Relaxed structures from a DFT study of Sb on As's site at the Ga core of the 90° Shockley partial in GaAs (F-43m)

They can include metastable forms and reference structures, such as a clean host or a free molecule. Learned potentials proposed many of the starting structures, and made any amorphous part.

The defect in the dipole's cell (As287Ga288Sb, charge -2), relaxed in r2SCAN:
576
Lattice="19.6274 -19.6999 0.0151 21.968 19.6999 -0.0305 0 0 16.0337" pbc="T T T"
As 20.439 -16.823 0.041
Ga 22.723 -15.989 0.032
As 15.68 -13.533 0.027
As 22.626 -13.533 0.018
Ga 17.999 -12.712 0.024
As 10.987 -10.266 0.038
As 17.968 -10.249 0.015
Ga 13.315 -9.419 0.008
Ga 20.287 -9.433 0.009
As 20.323 -6.974 0.005
Ga 29.51 -6.194 -0.004
Ga 8.592 -6.12 0.028
Ga 15.704 -6.139 0.006
As 36.226 -3.784 -0.007
As 15.846 -3.683 0.006
Ga 3.789 -2.871 0.047
Ga 18.199 -2.865 0.002
As 18.536 -0.42 -0.001
As 38.247 -0.433 -0.001
As 35.452 2.819 0.024
As 7.634 2.893 -0.006
As 21.146 2.875 -0.011
Ga 30.607 3.602 0.043
Ga 37.759 3.704 0.014
Ga 16.645 3.757 -0.008
As 30.607 6.094 0.015
As 16.712 6.192 -0.005
As 23.585 6.162 -0.008
Ga 32.945 6.945 0.009
Ga 19.005 6.999 -0.007
Ga 25.918 6.971 -0.005
As 19.02 9.445 0
As 25.948 9.434 -0.001
Ga 14.431 10.215 0.008
Ga 21.32 10.264 -0.003
Ga 28.275 10.255 0.007
As 14.404 12.649 0.039
As 21.279 12.715 0.004
As 28.245 12.722 0.003
Ga 16.687 13.479 -0.009
Ga 23.581 13.538 0.002
As 23.462 15.991 0.013
Ga 18.849 16.801 0.001
As 8.498 -3.66 0.059
As 3.475 -0.415 0.12
Ga 1.151 0.42 0.085
Ga 7.911 0.417 0.078
Ga 31.885 -3.012 0.151
Ga 13.893 0.621 0.266
As 32.45 -0.623 0.623
Ga 11.648 0.609 1.3
As 34.693 -0.607 1.787
As 12.242 -3.566 1.856
As 28.761 -0.469 1.887
Ga 24.329 0.423 1.92
As 10.974 2.931 1.895
Ga 8.705 7.013 1.943
As 16.981 -16.82 2.043
Ga 19.283 -15.988 2.041
As 19.168 -13.534 2.026
As 26.046 -13.501 1.993
Ga 14.469 -12.751 2.03
Ga 21.472 -12.714 2.019
As 14.466 -10.265 2.02
As 21.438 -10.259 2.01
As 28.306 -10.258 1.981
Ga 30.615 -9.505 1.989
Ga 9.819 -9.392 2.037
Ga 16.799 -9.435 2.022
Ga 23.74 -9.432 2.003
As 30.603 -7.082 1.988
As 16.84 -6.966 2.023
As 23.768 -6.98 1.997
As 9.83 -6.899 2.025
Ga 19.176 -6.151 2.011
Ga 26.074 -6.171 1.986
Ga 12.179 -6.049 1.95
As 5.025 -3.67 2.047
As 19.31 -3.691 2.015
As 26.165 -3.716 1.975
Ga 35.1 -3.023 2.011
Ga 21.645 -2.856 1.992
Ga 28.472 -2.927 1.975
Ga 14.686 -2.806 1.981
As 21.971 -0.408 1.978
Ga 17.502 0.416 2.027
Ga 39.267 0.423 2.026
As 4.243 2.873 2.018
As 17.72 2.874 1.998
As 24.643 2.871 1.975
Ga 34.155 3.556 2.017
Ga 20.024 3.704 1.997
Ga 27.023 3.657 1.979
Ga 6.493 3.76 1.973
Ga 13.216 3.822 1.965
As 27.094 6.131 1.991
As 34.103 6.063 2.007
As 13.273 6.24 1.994
As 20.129 6.161 1.999
Ga 29.443 6.94 2.024
Ga 15.577 6.991 2.001
Ga 22.44 6.987 1.999
As 15.58 9.424 2.011
As 22.472 9.444 2.004
As 29.464 9.43 2.011
Ga 17.867 10.253 2.007
Ga 24.789 10.268 2.004
As 17.822 12.698 2.014
As 24.761 12.729 2.009
Ga 20.109 13.527 2.008
Ga 27.078 13.568 2.013
As 19.989 15.978 2.013
Ga 22.267 16.815 2.01
As 21.959 19.273 2.022
Ga 32.891 -6.304 2.085
Ga 7.348 -2.794 2.095
As 15.213 -0.396 2.059
Ga 4.666 0.424 2.099
As 31.705 2.762 2.098
As 32.852 -3.882 2.177
As 7.046 -0.337 2.223
Ga 31.03 0.369 2.326
As 11.758 -0.357 3.635
Ga 11.197 -2.747 3.919
Ga 27.666 0.379 3.891
Ga 9.863 3.801 3.926
As 9.849 6.231 3.938
As 20.437 -16.827 4.043
Ga 22.727 -15.998 4.037
As 15.672 -13.549 4.031
As 22.615 -13.546 4.023
Ga 17.992 -12.724 4.027
Ga 24.905 -12.72 4.01
As 10.983 -10.266 4.033
As 17.969 -10.263 4.02
As 24.861 -10.275 4.005
Ga 27.157 -9.479 3.99
Ga 13.304 -9.39 4.015
Ga 20.286 -9.443 4.013
As 20.324 -6.985 4.008
As 27.152 -7.048 3.991
As 13.323 -6.898 3.99
Ga 29.462 -6.332 3.99
Ga 22.637 -6.155 3.999
Ga 15.68 -6.108 4.024
Ga 8.676 -6.005 4.037
As 29.451 -3.921 3.965
As 22.758 -3.7 3.989
As 15.779 -3.641 4.031
As 8.707 -3.496 4.044
Ga 3.775 -2.879 4.036
Ga 25.071 -2.876 3.976
Ga 18.162 -2.846 4.014
As 3.439 -0.422 4.039
As 25.352 -0.425 3.957
As 38.062 -0.432 3.964
Ga 1.114 0.415 4.035
Ga 14.057 0.4 4.045
Ga 20.872 0.422 4.014
Ga 35.668 0.392 3.985
As 28.155 2.815 4.005
As 35.408 2.845 4.015
As 14.29 2.874 3.954
As 21.159 2.874 3.995
As 7.579 2.999 3.998
Ga 16.585 3.69 3.997
Ga 23.496 3.699 3.986
Ga 37.741 3.688 4.005
As 16.683 6.145 4.005
As 23.601 6.162 3.995
Ga 32.943 6.936 4.016
Ga 12.139 7.019 3.995
Ga 18.981 6.972 4.003
Ga 25.935 6.98 3.995
As 12.128 9.442 3.997
As 19.005 9.426 4.01
As 25.973 9.452 4.002
Ga 14.438 10.2 4.024
Ga 21.306 10.255 4.008
Ga 28.305 10.296 4.011
As 21.263 12.709 4.013
As 28.309 12.783 4.008
Ga 16.672 13.505 4.025
Ga 23.565 13.533 4.008
As 23.446 15.987 4.01
Ga 18.821 16.816 4.008
As 36.198 -3.748 4.058
As 18.523 -0.403 4.07
Ga 30.574 3.611 4.096
As 30.595 6.099 4.054
As 14.413 12.622 4.057
Ga 31.671 -3.049 4.168
Ga 8.079 0.612 4.303
As 31.146 -0.645 4.584
Ga 10.316 0.603 5.336
As 28.874 -0.641 5.744
As 10.948 2.927 5.908
As 16.947 -16.83 6.046
Ga 19.257 -16.005 6.042
As 19.153 -13.547 6.035
As 26.041 -13.503 6.026
Ga 14.503 -12.712 6.036
Ga 21.46 -12.727 6.027
As 21.424 -10.271 6.02
As 28.304 -10.266 5.993
As 14.484 -10.239 6.015
Ga 30.606 -9.484 6.015
Ga 9.822 -9.402 6.038
Ga 16.813 -9.428 6.022
Ga 23.725 -9.448 6.008
As 30.591 -7.063 6.018
As 16.854 -6.967 6.012
As 23.746 -6.999 6.006
As 9.831 -6.907 6.038
Ga 19.186 -6.153 6.011
Ga 26.051 -6.207 5.997
Ga 12.175 -6.052 6.015
As 26.11 -3.762 5.987
As 4.996 -3.699 6.026
As 19.321 -3.697 6.001
As 12.231 -3.562 6.013
Ga 28.411 -3.038 5.954
Ga 21.656 -2.864 5.998
Ga 7.305 -2.813 6.007
As 21.987 -0.418 6.006
As 34.711 -0.448 6.032
Ga 24.309 0.429 5.984
Ga 39.204 0.408 6.001
As 4.234 2.876 6.028
As 17.7 2.869 6.006
As 24.628 2.876 5.997
Ga 13.238 3.72 5.968
Ga 20.019 3.691 5.997
Ga 26.991 3.685 5.989
Ga 6.496 3.759 6.022
As 34.153 6.138 6.019
As 13.26 6.168 5.985
As 20.125 6.151 6.004
As 27.084 6.151 6.006
Ga 8.707 7 5.958
Ga 15.557 6.97 6.01
Ga 22.44 6.975 6
Ga 29.43 6.963 6.041
As 15.571 9.41 6.029
As 22.47 9.434 6.007
As 29.46 9.444 6.023
Ga 17.86 10.247 6.013
Ga 24.786 10.254 6.006
As 17.817 12.694 6.026
As 24.75 12.713 6.007
Ga 20.1 13.539 6.014
Ga 27.065 13.546 6.004
As 19.981 15.993 6.015
Ga 22.261 16.827 6.007
As 21.949 19.285 6
Ga 32.885 -6.282 6.064
As 32.828 -3.865 6.12
Ga 35.027 -2.899 6.05
Ga 14.644 -2.778 6.058
As 6.754 -0.401 6.1
Ga 4.473 0.412 6.069
Ga 17.329 0.424 6.067
As 31.887 2.838 6.098
Ga 34.227 3.67 6.054
As 14.936 -0.328 6.195
Ga 32.383 0.427 6.347
As 10.2 -0.381 7.647
Ga 10.814 -2.768 7.92
As 25.495 -0.428 7.928
Ga 27.898 0.392 7.865
Ga 9.878 3.779 7.926
As 20.424 -16.829 8.046
Ga 22.711 -15.998 8.037
As 15.673 -13.543 8.045
As 22.614 -13.543 8.03
Ga 17.99 -12.718 8.042
Ga 24.896 -12.691 8.02
As 10.988 -10.274 8.04
As 17.965 -10.255 8.032
As 24.862 -10.253 8.015
Ga 27.164 -9.461 7.998
Ga 13.315 -9.421 8.024
Ga 20.283 -9.437 8.026
As 20.319 -6.977 8.022
As 27.165 -7.026 8.004
As 13.357 -6.945 7.996
Ga 29.462 -6.251 8.017
Ga 22.637 -6.154 8.014
Ga 8.593 -6.12 8.041
Ga 15.705 -6.14 8.019
As 29.476 -3.828 7.991
As 8.499 -3.66 8.012
As 15.849 -3.684 8.003
As 22.759 -3.695 8.008
As 36.178 -3.733 8.049
Ga 3.782 -2.868 8.033
Ga 18.203 -2.866 8.009
Ga 25.081 -2.868 7.995
As 18.541 -0.421 8.01
As 38.154 -0.429 8.031
Ga 20.861 0.422 7.993
As 28.191 2.84 7.967
As 35.426 2.806 8.044
As 7.634 2.892 8.001
As 21.148 2.872 8.005
As 14.367 3.007 8.004
Ga 23.483 3.702 8.001
Ga 37.729 3.69 8.033
Ga 16.648 3.759 8.011
As 30.605 6.094 8.039
As 9.844 6.211 7.959
As 16.713 6.193 8.015
As 23.588 6.159 8.008
Ga 32.949 6.933 8.03
Ga 12.141 6.99 7.986
Ga 19.006 7.001 8.009
Ga 25.921 6.969 8.013
As 12.133 9.418 7.993
As 19.019 9.447 8.015
As 25.949 9.432 8.016
Ga 14.426 10.228 8.031
Ga 21.318 10.269 8.01
Ga 28.277 10.253 8.029
As 21.274 12.721 8.013
As 28.246 12.72 8.016
Ga 16.659 13.525 8.022
Ga 23.576 13.542 8.011
As 23.454 15.995 8.003
Ga 18.812 16.818 8.021
Ga 31.736 -3.002 8.119
As 3.446 -0.415 8.103
Ga 35.792 0.328 8.113
Ga 1.108 0.412 8.054
Ga 7.909 0.415 8.073
Ga 30.6 3.603 8.077
As 14.389 12.661 8.066
Ga 13.898 0.625 8.282
As 32.215 -0.688 8.435
Ga 11.657 0.62 9.315
As 12.28 -3.566 9.854
As 28.747 -0.484 9.949
Ga 24.33 0.418 9.942
As 10.976 2.938 9.911
As 19.166 -13.538 10.042
As 26.046 -13.508 10.008
Ga 21.468 -12.718 10.034
As 14.466 -10.267 10.036
As 21.433 -10.262 10.027
As 28.307 -10.257 9.998
Ga 30.618 -9.496 10.009
Ga 9.827 -9.414 10.042
Ga 16.798 -9.435 10.039
Ga 23.734 -9.437 10.023
As 30.607 -7.074 10.007
As 16.84 -6.965 10.039
As 23.759 -6.986 10.018
As 9.839 -6.929 10.025
Ga 19.176 -6.151 10.028
Ga 26.063 -6.18 10.008
Ga 12.184 -6.052 9.969
As 4.99 -3.673 10.039
As 19.308 -3.691 10.03
As 26.151 -3.727 10.004
Ga 21.644 -2.857 10.012
Ga 28.455 -2.936 9.995
Ga 7.276 -2.755 9.991
Ga 14.711 -2.807 9.983
As 21.97 -0.41 9.997
Ga 17.508 0.416 10.04
Ga 39.287 0.413 10.023
As 4.231 2.883 10.027
As 17.724 2.874 10.014
As 24.643 2.867 9.995
Ga 20.026 3.704 10.012
Ga 27.023 3.654 9.999
Ga 6.491 3.751 9.985
Ga 13.218 3.828 9.982
As 34.107 6.049 10.031
As 27.094 6.129 10.01
As 13.274 6.245 10.011
As 20.13 6.16 10.012
Ga 8.704 7.013 9.961
Ga 15.577 6.998 10.019
Ga 22.44 6.987 10.013
As 15.579 9.432 10.029
As 22.471 9.445 10.016
As 29.465 9.421 10.032
Ga 17.866 10.262 10.018
Ga 24.786 10.269 10.018
As 17.821 12.706 10.019
As 24.758 12.73 10.019
Ga 20.108 13.534 10.018
Ga 27.078 13.564 10.022
As 19.995 15.981 10.013
Ga 22.273 16.816 10.011
As 21.978 19.274 10.018
As 16.973 -16.827 10.056
Ga 19.27 -15.995 10.051
Ga 14.467 -12.755 10.051
Ga 32.881 -6.229 10.099
As 32.85 -3.806 10.142
Ga 35.084 -2.829 10.062
As 15.222 -0.393 10.071
As 34.631 -0.443 10.102
Ga 4.634 0.439 10.088
As 31.726 2.729 10.107
Ga 34.179 3.531 10.062
Ga 29.445 6.93 10.05
As 7.008 -0.312 10.206
Ga 31.058 0.323 10.276
As 11.796 -0.32 11.653
Ga 11.331 -2.706 11.932
Ga 27.647 0.387 11.916
Ga 35.956 0.379 11.927
Ga 9.858 3.8 11.942
As 15.688 -13.537 12.05
As 22.616 -13.541 12.039
Ga 18.002 -12.714 12.045
Ga 24.909 -12.722 12.026
As 17.973 -10.255 12.038
As 24.865 -10.275 12.023
Ga 27.161 -9.474 12.007
Ga 13.303 -9.394 12.03
Ga 20.289 -9.437 12.032
As 20.325 -6.981 12.028
As 27.158 -7.043 12.01
As 13.327 -6.901 12.007
Ga 29.467 -6.319 12.006
Ga 22.637 -6.153 12.02
Ga 15.682 -6.107 12.041
As 29.469 -3.909 11.983
As 22.756 -3.699 12.015
As 36.232 -3.74 12.03
As 15.783 -3.64 12.047
Ga 3.777 -2.868 12.05
Ga 25.072 -2.879 12.005
Ga 18.163 -2.847 12.031
As 25.341 -0.427 11.988
Ga 1.133 0.418 12.039
Ga 20.866 0.422 12.03
As 28.158 2.815 12.024
As 14.3 2.888 11.97
As 21.157 2.873 12.012
As 7.576 2.988 12.012
Ga 16.593 3.698 12.013
Ga 23.492 3.698 12.002
Ga 37.755 3.703 12.029
As 9.848 6.232 11.956
As 16.687 6.15 12.019
As 23.596 6.16 12.011
Ga 32.947 6.931 12.031
Ga 12.139 7.023 12.014
Ga 18.985 6.975 12.016
Ga 25.928 6.976 12.01
As 12.131 9.448 12.015
As 19.009 9.426 12.017
As 25.963 9.445 12.017
Ga 14.436 10.224 12.036
Ga 21.309 10.257 12.021
Ga 28.293 10.28 12.027
As 21.269 12.71 12.022
As 28.293 12.758 12.023
Ga 16.684 13.52 12.03
Ga 23.57 13.535 12.022
As 23.452 15.989 12.019
Ga 18.865 16.817 12.03
As 20.433 -16.826 12.056
Ga 22.72 -15.991 12.051
As 10.982 -10.272 12.051
Ga 8.68 -6.113 12.053
Sb 8.727 -3.461 12.063
As 3.454 -0.412 12.052
As 18.521 -0.403 12.087
As 38.279 -0.429 12.065
Ga 14.085 0.421 12.062
As 35.459 2.829 12.058
Ga 30.596 3.571 12.104
As 30.605 6.072 12.075
As 14.416 12.652 12.058
Ga 31.697 -3.036 12.162
Ga 8.065 0.59 12.309
As 31.233 -0.632 12.638
Ga 10.311 0.592 13.343
As 28.916 -0.606 13.748
As 10.942 2.92 13.923
As 26.046 -13.504 14.043
Ga 14.509 -12.706 14.049
Ga 21.471 -12.718 14.047
As 21.433 -10.262 14.038
As 28.312 -10.257 14.01
As 14.485 -10.235 14.033
Ga 30.613 -9.471 14.034
Ga 16.814 -9.424 14.039
Ga 23.735 -9.438 14.025
As 16.853 -6.963 14.031
As 23.759 -6.989 14.024
As 30.609 -7.044 14.032
Ga 19.185 -6.15 14.03
Ga 26.066 -6.193 14.015
Ga 12.181 -6.054 14.03
As 19.315 -3.695 14.023
As 26.145 -3.748 14.01
As 12.268 -3.561 14.045
Ga 28.449 -2.999 13.966
Ga 21.649 -2.863 14.019
Ga 35.101 -2.915 14.027
As 34.889 -0.453 13.952
As 21.974 -0.416 14.025
Ga 24.289 0.436 14
Ga 39.368 0.429 14.046
As 4.227 2.889 14.046
As 17.702 2.871 14.023
As 24.625 2.88 14.013
Ga 13.233 3.716 13.984
Ga 20.019 3.693 14.014
Ga 26.99 3.692 13.998
Ga 6.498 3.753 14.041
As 34.158 6.147 14.041
As 13.259 6.165 14.001
As 20.124 6.153 14.02
As 27.081 6.155 14.021
Ga 8.711 7.006 13.976
Ga 15.556 6.97 14.023
Ga 22.438 6.977 14.016
Ga 29.431 6.957 14.049
As 15.573 9.412 14.036
As 22.467 9.435 14.023
As 29.46 9.437 14.037
Ga 17.866 10.237 14.023
Ga 24.783 10.254 14.023
As 17.835 12.68 14.022
As 24.749 12.714 14.024
Ga 20.118 13.527 14.033
Ga 27.066 13.543 14.024
As 20.016 15.978 14.034
Ga 22.294 16.822 14.036
As 16.976 -16.823 14.071
Ga 19.276 -15.993 14.066
As 19.167 -13.536 14.053
Ga 9.827 -9.417 14.065
As 9.839 -6.934 14.071
Ga 32.906 -6.264 14.078
As 32.88 -3.835 14.123
As 4.965 -3.701 14.062
Ga 7.236 -2.772 14.143
Ga 14.666 -2.779 14.088
As 6.735 -0.366 14.142
Ga 4.457 0.43 14.1
Ga 17.331 0.425 14.086
As 31.932 2.804 14.128
Ga 34.263 3.681 14.054
As 22.061 19.286 14.055
As 14.943 -0.326 14.214
Ga 32.627 0.415 14.351
As 10.196 -0.385 15.656
Ga 10.812 -2.771 15.934
As 25.486 -0.42 15.935
Ga 27.884 0.405 15.851
Ga 9.879 3.777 15.943
Ga 24.908 -12.677 16.035
As 24.88 -10.234 16.03
Ga 27.185 -9.433 16.014
As 27.204 -6.987 16.02
As 13.356 -6.944 16.016
Ga 22.64 -6.15 16.029
As 22.764 -3.692 16.023
As 29.568 -3.741 16.012
Ga 25.085 -2.861 16.004
Ga 20.854 0.426 16.013
Ga 35.937 0.374 15.956
As 28.192 2.847 15.976
As 14.363 3.003 16.02
Ga 23.481 3.706 16.016
As 9.845 6.209 15.975
Ga 12.142 6.987 16.002
As 12.135 9.415 16.008
